DFT results

compound  symmetry  case  functional  remark  result
alpha-Al2O3  R-3c  C on O's site next to Hf on Al's site, in its lowest form at each charge  HSE06  the supercell may bias an open shell's anisotropy; not checked against measurements  defect level E(+1/0) − Ev, hydrostatic strain with ΔV/V₀ = -1.5% 2.971 eV; defect level E(+1/0) − Ev, hydrostatic strain with ΔV/V₀ = +1.5% 2.948 eV; (+1/0) charge transition level above the VBM at -2% biaxial strain in the (001) plane 2.832 eV; (+1/0) charge transition level above the VBM at +2% biaxial strain in the (001) plane 2.880 eV; CTL (+1/0) from the valence band edge at -1% strain, [100] uniaxial loading, most favourable orientation 2.950 eV; CTL (+1/0) from the valence band edge at +1% strain, [100] uniaxial loading, most favourable orientation 2.953 eV
N2OSi2  #36  Co incorporated on the Si sublattice, charge +1, spin 3, about C1 symmetry, nucleus: N with 2 Si at 1.72 to 1.73 Å and 1 Co at 1.80 Å, 1.8 Å from the atom with the most spin  HSE06  -  nitrogen-14 hyperfine interaction tensor eigenvalue closest to zero 2.24 MHz; intermediate-magnitude principal value of the ¹⁴N hyperfine tensor 5.90 MHz; A(¹⁴N) principal value (largest in magnitude) 9.72 MHz; core contribution to A_iso(¹⁴N) -3.90 MHz
the reaction MoOCl4* → MoCl4* + O* on Mo(110) precovered with 10.7 CO per nm²  -  1.12 nm² cell  rev-vdW-DF2  this method missed its lab check on clean surfaces' barriers; the layer rearranges into a higher form than its reference, and a lower one may exist; any barrier to entering the layer is left out; only an estimate, as no saddle converged  saddle-point energy with respect to the gaseous reactant -0.28 eV
a 6-atom Ti cluster on β-Si3N4(10-10) with 4.5 NH2 and 4.5 NH per nm²  -  -  r2SCAN+rVV10  this method missed its lab check; reactions weren't searched for, so a lower one may exist  energy of the surface-bond-breaking configuration relative to the lowest-energy intact configuration -3.71 eV
amorphous indium gallium zinc oxide with an atomic ratio of In:Ga:Zn = 2:1:3  -  O atom (bonded to 2 In and 1 Zn; 3.08 Å from the defect) at an O vacancy (charge 0; the missing O was bonded to 2 In and 1 Zn; nearest metals In at 1.7 Å, In at 2.2 Å, Zn at 2.4 Å, In at 3.0 Å and In at 3.1 Å)  r²SCAN  not checked against measurements; a learned potential made the glass; with the core hole its sign may differ  initial-state oxygen 1s core-electron binding energy minus its mean value in the film without defects -0.03 eV; defect-induced initial-state shift in the O 1s binding energy of the same atom 0.13 eV
Pt2Si  #139  unsupported Ø 0.63 nm nanowire with [100] axial orientation, made, 8 atoms per repeat, as Pt5Si3, 300 K, current along the wire  r²SCAN  not checked against measurements; partly reconstructed from the ideal cut; gapped, so only thermal carriers conduct and the value is very unsure  Sharvin conductance 1.18 G₀; ballistic conductance per unit cross-sectional area 0.291 ×10¹⁵ S/m²; area-normalized ballistic conductance relative to bulk 0.586; conductivity ratio σ/σ_bulk assuming equal, constant relaxation times 0.372
the reaction Ir(CH2CHCH2)(CO)3* → Ir(CH2CHCH2)(CO)2* + CO* on Ir(111) precovered with 5.6 NH per nm²  -  1.61 nm² cell  harmonic transition-state theory on rev-vdW-DF2  this method missed its lab check on clean surfaces' barriers; the layer has a lower arrangement that the search missed; the layer rearranges into a higher form than its reference, and a lower one may exist; the search may have missed a lower arrangement of the layer; may be too fast, as any rise to the separated fragments isn't counted  common logarithm of the reaction probability per surface collision from the gas phase at 300 °C, layer blocking not included 0.0
H interstitial in an amorphous In-Sn mixed oxide (In:Sn = 5:1 by moles of metal)  -  155-atom sample no. 1  HISS + transition-state theory with r2SCAN prefactors  a learned potential made the glass; the activation energy is too high, to judge by measurements on In-Ga-Zn oxides  activation energy for defect diffusion (charge +1, 100–400 °C) 1.48 eV; Arrhenius pre-exponential of the diffusivity as log10(D0 in cm²/s), q = +1, T = 100–400 °C -1.6
Ru at the coincidence interface of Cu(111) with two sheets of 2H-MoS2  -  most stable site, one solute atom per 1.04 nm², matched at 19:12 surface cells, rotated by 6.6°, MoS2 strained by -0.2% and -0.2%  r2SCAN+rVV10  an idealized interface, with no sites tried inside the MoS2  nearest S neighbour distance from the Ru solute 2.30 angstrom; nearest Cu neighbour distance from the Ru solute 2.66 angstrom; nearest Mo neighbour distance from the Ru solute 2.88 angstrom; Ru solute charge from Bader analysis 0.09 e; magnetic moment of the Ru solute (Hirshfeld) 0.00 μB; V_Voronoi of the Ru solute 13.0 Å³
AlN  -  Zr incorporated on the Al sublattice complexed with Si incorporated on the Al sublattice, charge 0, spin 1, about C1 symmetry, nucleus: N with 1 Si at 1.71 Å, 2 Al at 1.86 to 1.92 Å and 1 Zr at 2.18 Å, 2.18 Å from the atom with the most spin  HSE06  -  nitrogen-14 hyperfine interaction tensor eigenvalue closest to zero 0.44 MHz; intermediate-magnitude principal value of the ¹⁴N hyperfine tensor 1.19 MHz; A(¹⁴N) principal value (largest in magnitude) 3.87 MHz; core contribution to A_iso(¹⁴N) -0.50 MHz
interstitial H near the interface of amorphous Al2O3 on monolayer MoS2  -  2.4 Å into the amorphous Al2O3 from interface 1, bonded to 1 O at charge +1, bonded to 1 H at charge -1  r2SCAN+rVV10  one site in one model; one charge is only metastable; its depth differs with its charge; the same calculation in HSE06 missed its lab check  Et − EV (+1/0, ML MoS2) 3.88 eV
BBr2CH2CH3 + Zn(C2H5)2 → BBr(CH2CH3)2 + Zn(C2H5)Br ligand-exchange transition state in the gas phase  -  singlet path  ωB97X-D3(BJ)  -  imag. freq. (abs. value) 200 cm^-1; bromine–zinc interatomic distance for the additional bond joining the reactants 2.90 angstrom; Mayer bond index of the additional Br–Zn bond joining the two reactants 0.15; Hirshfeld charge of the first reactant fragment 0.03 e
pristine MgO (100) facet  -  C atom (bonded to 3 H and N; one of 2 alike) of intact adsorbed SiH3(NMe2), coverage 0.71 per nm²  PBEsol ΔSCF on r2SCAN+rVV10 geometries  its lab check passed, but had no case like this  EB(C 1s) (adsorbate-free surface E_vac = 0, calibrated to one experimental line) 289.99 eV
AlP  #216  interstitial fluorine at the 30° Shockley partial with an aluminum core, Burgers vector 1/6⟨112⟩, line along ⟨110⟩, glide plane (111), core structure: glide set, with its core atoms paired along the line, one defect per 15.5 Å of line  dielectric-dependent r2SCAN hybrid on r2SCAN geometries  the same calculation in r2SCAN missed its lab check in Si; includes the potential of a charged line, which depends on the cell  binding energy to the dislocation in charge state -1 (positive = attractive) 0.21 eV
hexagonal La2O3  P-3m1  Hf on La's site next to interstitial O, charge +1, at a 6-fold site of O, C1 symmetry  r²SCAN  -  O-O bond distance at the defect site 1.461 angstrom; net spin magnetic moment 0 μB
amorphous ZrSiO4  -  reaction Si-O + H2 → Si-H + H-O of one molecule with one Si-O bond, at one 1.67 Å bond picked for a low product, with the attacked Si bonded to 4 O, and the leaving O to 1 Si and 2 Zr at angles of 98° and 105° to the bond  transition-state theory on r2SCAN+rVV10  not checked against measurements; a learned potential made the glass; may be several orders of magnitude too high; the search is unsure in glasses with a metal; no tunnelling or back reaction  log10 of the reaction rate constant k in s⁻¹ at 25 °C, starting from the molecular precursor state beside the bond -19.1; base-10 logarithm of the per-bond reaction rate in s⁻¹ under equilibrium with the gas phase (p = 1 bar, T = 25 °C) -23.8